At the r²SCAN level, CrPt12Ga3 [P4/mmm] shows a number of 3d electrons per chromium atom in filled states of 4.9, a Cr 3d-band center vs. E_F (occupied states) of -2.15 eV, a number of 5d electrons per platinum atom in filled states of 8.9, a Pt 5d-band center vs. E_F (occupied states) of -3.54 eV, a number of 4s electrons per gallium atom in filled states of 1.3 and a Ga 4s-band center vs. E_F (occupied states) of -6.94 eV.